When C3 Hf1 Ta2 (space group #164) (-0.5% uniaxial deformation along [1-100]) is calculated with PBEsol, the mean transverse strain ε_trans is 0.121 %.

We ran PBEsol on Al1 In1 Mg1 O4 (space group #160) (+1.2% uniaxial deformation along [0001]) and found that its mean transverse strain ε_trans is -0.349 %.

We ran PBE+D3(BJ) on Mo1 S3 Se1 Ta1 (space group #164) (+1.2% uniaxial deformation along [11-20]) and found that its mean transverse strain ε_trans is -0.244 %.

When anatase TiO2 (space group #141) (+2.4% uniaxial deformation along [001]) is calculated with PBEsol, the mean transverse strain ε_trans is -0.710 %.

We ran PBEsol on HfSnGe2O8 (space group I-4) (+1.6% uniaxial strain along [001]) and found that its mean transverse strain ε_trans is -0.357 %.

When CoPd3Cu2Sn6 (space group P-3m1) (-2% uniaxial strain along [0001]) is calculated with PBEsol, the mean transverse strain ε_trans is 0.680 %.

We ran rev-vdW-DF2 on Ge2BiSbS5 (space group R3m) (+1.6% uniaxial strain along [0001]) and found that its mean transverse strain ε_trans is -0.294 %.

We ran PBEsol on CuAu-I AlInAs2 (+1.6% uniaxial deformation along [110]) and found that its mean transverse strain ε_trans is -0.548 %.

When Fe2 O3 (space group #167) (+1% uniaxial deformation along [1-100]) is calculated with PBE, the mean transverse strain ε_trans is -0.471 %.

We ran PBEsol on Cr1 Mo3 N4 (space group #164) (-0.8% uniaxial deformation along [1-100]) and found that its mean transverse strain ε_trans is 0.197 %.

When CdHgBeTe3 (space group P3m1) (-0.75% uniaxial strain along [1-100]) is calculated with PBE, the mean transverse strain ε_trans is 0.227 %.

When Al1 As4 Ga3 (space group #156) (+1.2% uniaxial deformation along [0001]) is calculated with r2SCAN, the mean transverse strain ε_trans is -0.183 %.

We ran PBEsol on B2 Rh6 Sn5 (space group #189) (+0.8% uniaxial deformation along [11-20]) and found that its mean transverse strain ε_trans is -0.220 %.

We ran LDA on Ga1 In1 P2 (space group #156) (+0.8% uniaxial deformation along [0001]) and found that its mean transverse strain ε_trans is -0.166 %.

We ran PBE+D3(BJ) on t-Se (-4.5% uniaxial deformation along [1-100]) and found that its mean transverse strain ε_trans is 1.295 %.

We ran PBEsol on B1 Ni4 Y1 (space group #191) (+1.5% uniaxial deformation along [11-20]) and found that its mean transverse strain ε_trans is -0.391 %.

When Fe5 Mn2 (space group #166) (+1.5% uniaxial deformation along [0001]) is calculated with PBE (remark: doubtful), the mean transverse strain ε_trans is -0.268 %.

We ran PBE+D3(BJ) on TaWSe4 (space group P-6m2) (-1.5% uniaxial strain along [11-20]) and found that its mean transverse strain ε_trans is 0.370 %.

When Al1 In1 N3 Sc1 (space group #156) (-4.5% uniaxial deformation along [1-100]) is calculated with LDA, the mean transverse strain ε_trans is 1.175 %.

We ran PBEsol on Cd1 S1 (space group #194) (+2% uniaxial deformation along [11-20]) and found that its mean transverse strain ε_trans is -0.698 %.

When C11b Cr2Al (+2% uniaxial deformation along [110]) is calculated with PBE, the mean transverse strain ε_trans is -0.507 %.

When F4 H3 K1 (space group #167) (+3% uniaxial deformation along [1-100]) is calculated with PBE, the mean transverse strain ε_trans is -1.627 %.

We ran PBEsol on CoMnP (space group P-62m) (+0.75% uniaxial strain along [1-100]) and found that its mean transverse strain ε_trans is -0.224 %.

When Hf1 Nb1 P2 (space group #187) (+0.75% uniaxial deformation along [1-100]) is calculated with PBEsol, the mean transverse strain ε_trans is -0.226 %.